Calculated properties

## SiFI* dissociation to SiI* + F* on Ni-terminated δ-Ni2Si(100) (cell axes ordered b < a < c)
harmonic transition-state theory on rev-vdW-DF2 results
remark: this method missed its lab check on barriers; an adsorbate has partly split
log10 of the forward rate constant in s⁻¹ (200 °C): -0.9
log10 of the forward rate constant in s⁻¹ (300 °C): 1.4
log10 of the forward rate constant in s⁻¹ (400 °C): 3.1

## reaction CH2C(C)CH2* → CH2CCH2* + C* on Al-terminated θ-CuAl2(001)
harmonic transition-state theory on RPBE//rev-vdW-DF2 results
remark: the saddle has no imaginary mode on a rigid slab; a much lower path may exist
log10 of the backward rate constant in s⁻¹ (300 °C, per site at unit coverages): 0.2

## clean Si(001)-(2×1), reaction NH3(g) → NH2* + H* (dissociative adsorption) at the two atoms of one dimer (bare Ge and bare Ge), 2.36 nm² supercell
RPBE//r2SCAN+rVV10 results
remark: r2SCAN+rVV10 missed its lab check on barriers
transition-state energy (relative to the separated reactants): 0.69 eV
reverse barrier: 1.10 eV

## Cu2O(100) with 5.6 bridging OH/nm² (model of native copper oxide), reaction C6H6N* + H2O → aniline + OH* at a full inhibitor layer of aniline (bound by aniline + OH* → C6H6N* + H2O; 4.2 per nm²), surface cell area 1.43 nm²
optB88-vdW//r2SCAN+rVV10 results
remark: r2SCAN+rVV10 missed its lab check on layers' densities and losses; a higher saddle may lie on the way; an unconfirmed saddle; the top comes before the co-reactant splits
activation barrier (from the adsorbed state): 1.26 eV
transition-state energy (relative to the separated reactants): 0.84 eV

## bare Ru(0001), Ru atom (in C14H17Ru; bonded to 10 C) of the adsorbed product of the step Ru(EtCp)2 → C14H17Ru* + H* (Ru(EtCp)2 dissociates at a C-H bond of an ethyl's CH3), coverage 0.99 per nm²
r2SCAN ΔSCF on r2SCAN+rVV10 geometries results
remark: not checked against measurements; the product may have lower forms; a charge-transfer final state, so the main line may lie higher; less sure for a transition metal in a compound
core-level Ru 3d5/2 binding-energy shift (relative to Ru bonded to 10 C in gaseous Ru(EtCp)2, after adding the adsorbate-free surface's work function): 0.00 eV
final-state (screening) part of the Ru 3d5/2 shift (relative to Ru bonded to 10 C in gaseous Ru(EtCp)2, after adding the adsorbate-free surface's work function): -2.23 eV

## vacuum-separated HfO2 (001) slab containing 6 cation planes and constructed from the non-centrosymmetric orthorhombic structure (space group Pca2_1), polar axis ∥ c, HF coverage of 2 per 26 Å² cell on each face, face signs from as-cut P
LDA on r2SCAN+rVV10 geometries results
remark: not checked against measurements; the film left that phase as it relaxed, and what it became depends on the search; sensitive to the arrangement of H
vacuum level at the polarization's positive face minus that at its negative face: 0.35 eV

## C (carbon) (Fd-3m), periodically ordered alloy containing 1 Sn_C per 16 C lattice sites, electrically neutral F-43m cell of C15Sn, tensile test along [111], fully relaxed apart from the imposed strain
DFT-r2SCAN results
distance between the C-C neighbours that the load stretches most (at 5.6% tensile strain): 1.968 Å
distance between the C-C neighbours that the load stretches most (at 6.2% tensile strain): 2.009 Å
distance between the C-C neighbours that the load stretches most (at 7.5% tensile strain): 2.099 Å

## AlSb (F-43m), B on Sb's site, with the pure elements as reservoirs
rev-vdW-DF2 with HSE06 band edges results
remark: not checked against measurements
formation energy with Fermi level in mid gap: 1.53 eV
most stable charge with Fermi level in mid gap: -2 e